{"formula": "monolayer MoSSe (Se side down) on Sc(0001)", "xc": "r²SCAN+rVV10 with HSE06 band edges", "remark": "the sheet didn't stay whole; this method failed a lab check: a barrier's change between two contacts, against spectra", "electron barrier [eV]": 0.663, "hole barrier [eV]": 1.28}
{"formula": "4H-SiC channel with an a-Nb0.6Ba0.4O1.9 dielectric", "xc": "r²SCAN with hybrid band edges", "remark": "a learned potential made the glass; this method failed a lab check: barrier for electrons", "electron barrier [eV]": -0.351}
{"formula": "monolayer HfSeS stacked on monolayer SnS", "xc": "r²SCAN+rVV10 with HSE06 band edges", "remark": "this method failed a lab check: barrier for holes", "hole barrier from the lower sheet into the upper [eV]": 0.830}
{"formula": "film of cubic Ta (110) on cubic Cu (110), lattice match 4", "xc": "r²SCAN+rVV10", "work of separation [J/m²]": 3.76, "shortest distance across [Å]": 2.42, "contact potential [eV]": 0.351}